Computed values

According to DFT-r2SCAN, Cr2CoIr in I4/mmm, no. 139 has a 450 nm reflectance of 58 %, a 550 nm reflectance of 62 %, a 633 nm reflectance of 58 % and a 650 nm reflectance of 58 %.
According to DFT-r2SCAN, Y2Pd3Au3 in R32, no. 155 has a 450 nm reflectance of 46 %, a 550 nm reflectance of 51 %, a 633 nm reflectance of 51 % and a 650 nm reflectance of 51 %.
According to DFT-r2SCAN, NbMnPt6 in P4/mmm, no. 123 has a 450 nm reflectance of 63 %, a 550 nm reflectance of 63 %, a 633 nm reflectance of 63 % and a 650 nm reflectance of 62 %.
According to DFT-r2SCAN, Zr2IrGa3 in Cm, no. 8 has a 450 nm reflectance of 50 %, a 550 nm reflectance of 49 %, a 633 nm reflectance of 53 % and a 650 nm reflectance of 54 %.